Simulation summary

HSE06-D3(BJ)//r2SCAN+rVV10 predicts that the etch step (*Ge)SiH2F + HCl(g) → *GeH + SiH2ClF(g) (HCl breaking the last Si-Ge back bond) on Ge(111) with a monolayer of H (one on each outermost Ge atom) (lateral cell size: 1.25 nm²) (remark: r2SCAN+rVV10 missed its lab check on barriers) has an activation barrier (from the adsorbed state) of 1.25 eV, a transition-state energy (relative to the separated reactants) of 1.00 eV, a reverse barrier (from the adsorbed products) of 1.78 eV and an overall barrier (largest rise from any state to a later one, desorption included) of 1.25 eV. r2SCAN+rVV10 gives the etch step (*O)3SiF + HF(g) → (*O)2SiF2 + *OH (HF breaking the Si-O back bond; biaxially strained by +2%) on α-cristobalite SiO2(101) with 4.9 single silanols per nm² (1.70 nm² cell) (remark: charges from the smooth valence density) a total Bader charge of the atoms that came from the gas (at the transition state) of -0.10 e and a total Bader charge of the atoms that came from the gas (with the products adsorbed) of -0.16 e. optB88-vdW on rev-vdW-DF2 geometries predicts that an ordered monolayer of the phosphonic acid C11H23O3P (R-PO(OH)2 → RPO3H* + ½ H2, R = undec-10-enyl) on (111) face of bare nickel (3.21 × 10¹⁴ molecules/cm², 1 per cell) (remark: this kind of calculation missed its lab check; such changes were mostly too negative; noisy by about 0.05 eV) has a change in work function on coating of -0.77 eV. HSE06 on r2SCAN geometries gives an O atom (bonded to 3 Ga; 3.68 Å from the defect) at interstitial H (charge +1; as a hydroxyl; nearest metals Ga at 2.3 Å, In at 2.6 Å, Ga at 2.8 Å, Ga at 2.8 Å and Ga at 2.9 Å) in amorphous mixed oxide of indium, gallium and zinc in the atomic proportions 1:2:1 (remark: such values missed their lab check; a learned potential made the glass) a quadrupole coupling C_Q of ¹⁷O of 6.62 MHz. HSE06-D3(BJ)//r2SCAN+rVV10 gives the etch step Cl2(g) → Cl (on a further Si) + Cl (on a further Si), with the surface's Si-Si and Si-Si parted, and Si-F formed (the first reaction of Cl2 near the Si-Si back bond of (*Si)SiF3; once the site has reacted with 2 F2) on Si(111) with a monolayer of F (one on each outermost Si atom) (lateral cell size: 1.15 nm²) (remark: r2SCAN+rVV10 missed its lab check on barriers; an adsorbed atom starts beneath the surface; another bond may react more easily) an activation barrier (from the adsorbed state) of 1.54 eV, a transition-state energy (relative to the separated reactants) of 1.34 eV and an overall barrier (largest rise from any state to a later one) of 1.54 eV. DFT-PBEsol predicts that polar orthorhombic (Pca21) Hf0.25Zr0.75O2 with Mg on 6.25% of the cation sites and compensating vacancies on 3.12% of the O sites (stress-free, one quasi-random Zr23Hf7Mg2O62 cell, lowest unconstrained path found for polarization reversal in 32 formula units) (remark: not checked against measurements) has a switching barrier of 18.3 meV per formula unit. optB88-vdW on rev-vdW-DF2 geometries predicts that an ordered monolayer of the phosphonic acid C8H19O3P (R-PO(OH)2 → RPO3H* + ½ H2, R = octyl) on (111) face of bare rhodium (4.6 × 10¹⁴ molecules/cm², 2 per cell) (remark: not checked against measurements) has a reaction energy per molecule (from the uncoated surface and the gas, negative if favourable) of -2.46 eV. ωB97X-D3(BJ) predicts that gaseous ScPhCl2⁻ (doublet, rearranged, anion of: dichloro(phenyl)scandium) has a Hirshfeld charge on the Sc atom of 0.26 e, a Hirshfeld charge on each Cl atom of -0.40 e, a Hirshfeld spin population on the Sc atom of 0.93 and a Hirshfeld spin population on each Cl atom of 0.02. DD-RSH-CAM gives interstitial ruthenium (Ru_i) in rhombohedral perovskite LAO a distance from the Ru atom to its nearest neighbour, O (charge +6) of 1.75 Å, a distance from the Ru atom to its nearest neighbour, O (charge +5) of 1.81 Å, a distance from the Ru atom to its nearest neighbour, O (charge +4) of 1.87 Å, a distance from the Ru atom to its nearest neighbour, O (charge +3) of 1.89 Å, a distance from the Ru atom to its nearest neighbour, O (charge +2) of 1.91 Å and a distance from the Ru atom to its nearest neighbour, O (charge +1) of 2.01 Å. DFT-HSE06 predicts that the oxygen-beryllium pair (O_i–Be_Si) in 4H-silicon carbide (most stable geometry for each charge state) (remark: not checked against measurements) has a relaxation volume (charge -1, Fermi level at the valence band top) of 8.2 Å³, a relaxation volume (charge -1, Fermi level at the conduction band bottom) of 7.9 Å³, a slope of the formation energy with tensile biaxial strain in the (001) plane (charge -1, Fermi level at the valence band top) of -177 meV/%, a slope of the formation energy with tensile strain under uniaxial stress along [100] (charge -1, Fermi level at the valence band top, minimum over orientations) of -106 meV/% and a slope of the formation energy with tensile strain under uniaxial stress along [100] (charge -1, Fermi level at the valence band top, maximum over orientations) of 2 meV/%. ωB97M-V//r2SCAN+rVV10 predicts that the etch step *Ti + *OH + HCl(g) → *Ti-Cl + H2O(g) (HCl turning OH into H2O) on hydroxylated anatase TiO2 (001) surface, 4.7 terminal OH nm⁻² (in-plane supercell area: 1.28 nm2) (remark: not checked against measurements) has an activation barrier (from the adsorbed state) of 0.46 eV, a transition-state energy (relative to the separated reactants) of 0.08 eV and a reverse barrier (from the adsorbed products) of 0.56 eV. RPBE predicts that a single F adatom on the Re(0001) surface (remark: not checked against measurements) has an adsorption energy from the free atom (negative if bound) of -3.946 eV. r2SCAN+rVV10 gives the band of the umbrella of CH3 bonded to Al (one mode per cell) at the reacting site before the step Cl* + AlMe2* → AlMe2Cl (earlier: AlMe2Cl monomer dissociates at its bond to Cl) on clean (111) surface of iridium (slab model with a cell area of 1.0 nm²) (remark: not checked against measurements) an infrared intensity (per cell, field normal to the surface) of 5.3 km/mol. optB88-vdW on rev-vdW-DF2 geometries predicts that an ordered monolayer of the thiol C11H25NS (R-SH → RS* + H*, R = 11-aminoundecyl, H* on a surface anion) on adsorbate-free AlN(10-10) (2.59 × 10¹⁴ molecules/cm², 2 per cell) (remark: not checked against measurements) has a reaction energy per molecule (from the uncoated surface and the gas, negative if favourable) of -4.33 eV. rev-vdW-DF2 predicts that SiHCl3 adsorbed on Si-terminated tetragonal MoSi2(112) precovered with 3.6 (Cp) per nm² (1.65 nm² cell) (remark: this method missed its lab check on clean surfaces; the search may have missed a lower arrangement of the layer) has an adsorption energy (negative if bound) of -0.34 eV. r2SCAN-D4//ωB97X-D3(BJ) gives the gas-phase dissociative electron attachment e⁻ + La(NEtMe)2(OH) → La(NEtMe)2⁻ + OH (remark: not checked against measurements) a thermochemical threshold energy at 0 K of 4.63 eV. HISS gives a-In-Al-O (In:Al = 2:1) containing an H_i defect (remark: a learned potential made the glass; not checked against measurements; some of its traps are shallow in r2SCAN, and may ionise in a larger cell) a standard deviation over sites of the energy as a hydroxyl beside two trapped electrons less that as a hydride (charge -1) of 0.59 eV. DD-RSH-CAM predicts that rhodium substituting for gallium (Rh_Ga) in gallium phosphide has a lowest stable charge of -2 e. r2SCAN with HSE06 band edges predicts that P on O's site in HfZrO4 (space group Cmmm) (on the 4g site with 1 Hf + 2 Zr neighbours at a mean 2.10 Å) (remark: an unsure finite-size correction; the host's gap may be too narrow; this method missed its lab check) has a transition level above valence band (+7/+5) of 2.09 eV and a transition level below conduction band (+7/+5) of 3.21 eV. DD-RSH-CAM gives Cr on Ga's site in ZnInGaO4 (space group R3m) (remark: this method missed its lab check) a highest stable charge of 2 e. binary-encounter-Bethe (BEB) theory on Hartree-Fock orbitals with an ωB97M-V threshold predicts that gaseous FeS (name: iron monosulfide) (remark: not checked against measurements) has a peak total electron-impact ionization cross section of 8.32 Å² and an electron energy at the peak of the ionization cross section of 56 eV. DFT-PBEsol gives GaN (space group F-43m) (in tension along [100], other stresses relaxed) a true tensile stress (at 30% tensile strain) of 62.7 GPa and a true tensile stress (at 32.5% tensile strain) of 65.8 GPa. optB88-vdW//rev-vdW-DF2 predicts that NiCp(NO) adsorbed on Ni-terminated δ-Ni2Si(100) (axes b < a < c) precovered with 4.8 I per nm² (periodic surface cell of 1.05 square nanometres) (remark: the same calculation in rev-vdW-DF2 missed its lab check on clean surfaces; an adsorbate's ring lies on the surface, and has nearly left its metal; it binds differently on the clean surface) has a change in adsorption energy from the clean surface (positive if weaker) of 1.37 eV. PBEsol ΔSCF on r2SCAN geometries gives the vacancy-phosphorus pair (V_Te–P_Te) in cadmium telluride (charge +1, atom: Cd with 1 P at 2.46 Å and 2 Te at 2.82 Å, 2.5 Å from the defect) (remark: such values missed their lab check, which had only other elements) a core-level Cd 3d binding-energy shift (relative to the perfect crystal) of 0.32 eV. DFT-HSE06 predicts that Al on Zr's site next to Y on Zr's site in monoclinic ZrO2 (space group P21/c) (charge -1, spin 1/2, about C1 symmetry, nucleus: Zr with 7 O at 2.05 to 2.28 Å, 6.76 Å from the atom with the most spin) (remark: this charge is never the stable one; the isotropic part lacks core polarization) has an axial ⁹¹Zr hyperfine coupling b (A∥ = a + 2b) of -0.23 MHz. r2SCAN+rVV10 predicts that the reaction O-H* + ZrCp(NMe2)3 → O-Zr(C5H5)(NMe2)2* + HNMe2 (first ligand exchange) on hydroxylated m-HfO2(-111) (2.3 terminal OH nm⁻², 2.3 bridging OH nm⁻²) (1.31 nm² simulation cell) (remark: this method missed its lab check on barriers; no saddle was found; the barrier from the intact adsorbed state is unknown) has an activation barrier (from the start of the path) of 0.00 eV. HSE06 on r2SCAN geometries gives an O atom (bonded to 3 Ga; 3.33 Å from the defect) at an O vacancy with one H 2.3 Å away (charge -1; as H on metal; the missing O was bonded to 3 Ga; the metals nearest to the vacant site are Ga at 1.0 Å, Ga at 1.7 Å, Ga at 3.0 Å, Ga at 3.5 Å and Ga at 3.6 Å) in amorphous Ga2O3 (remark: such values missed their lab check; a learned potential made the glass; metals trap two of the electrons; includes a lasting rearrangement of the glass) a quadrupole coupling C_Q of ¹⁷O of 7.13 MHz. PBE0-D3(BJ)/SMD//B3LYP-D4 gives the aqueous oxidation of the Si-Si bond of SiH(SiH3)(OH)-SiH3 (a cluster model of silicon) by H2O2 with HF (3 further explicit waters, etchant at 1 mol/L, its parts already together, one-step oxidation) (remark: this method missed its lab check) a Gibbs energy of the reactant complex relative to the separated reactants (25 °C) of 13.4 kJ/mol, a Gibbs energy of the transition state relative to the separated reactants (2 Si-O bonds form, Si-Si breaks, O-O breaks and 3 H transfers, 25 °C) of 86.9 kJ/mol and a Gibbs energy of the product complex relative to the separated reactants (25 °C) of -492.5 kJ/mol. HSE06 ΔSCF on r2SCAN geometries gives F on O's site next to a vacancy of Sc in cubic Sc2O3 (space group Ia-3) (charge -2, on the Sc site with 6 O at 2.12 Å, atom: O with 3 Sc at 1.97 to 2.08 Å, 2.4 Å from the defect) (remark: such values missed their lab check) a core-level O 1s binding-energy shift (relative to the perfect crystal) of -1.30 eV. r2SCAN+rVV10 predicts that the ligand transfer F* + SiBr4 → Br* + SiFBr3, which hands Br to a top Zr atom (originally bonded to 6 F) on (-111) surface of β-ZrF4 (in-plane supercell area: 1.80 nm2) has a Br-Zr distance at the transition state (a bond that the reaction forms) of 2.69 Å, a Si-F distance at the transition state (a bond that the reaction forms) of 1.75 Å, a Si-Br distance at the transition state (a bond that the reaction breaks) of 2.57 Å, a F-Zr distance at the transition state (a bond that the reaction breaks) of 2.19 Å and a lower bound on the transition state's imaginary frequency of 34 cm-1. r2SCAN-D4/SMD//B3LYP-D4 predicts that Si–C bond cleavage in the low-k organosilicate cluster model Si(OSiH3)2(OH)–CH3 by OH⁻ with N(CH3)4⁺ in aqueous solution (explicit solvation by 3 extra waters, 1 molar etchant in preassociated form, associative channel) (remark: this method missed its lab check; the change with temperature is unreliable; B3LYP-D4 and ωB97M-V disagree, so the saddle may be misplaced) has a log10 of the Eyring rate per bond in s⁻¹ (80 °C, 1 mol/L of preassociated etchant) of -8.2. binary-encounter-Bethe (BEB) theory on G0W0 levels//ωB97X-D3(BJ) gives gaseous MgI(OH) (name: hydroxoiodomagnesium) (remark: not checked against measurements) a total electron-impact ionization cross section at 70 eV of 10.3 Å², a total electron-impact ionization cross section at 100 eV of 9.52 Å², a total electron-impact ionization cross section at 200 eV of 7.11 Å², a total electron-impact ionization cross section at 500 eV of 4.00 Å² and a total electron-impact ionization cross section at 1000 eV of 2.39 Å².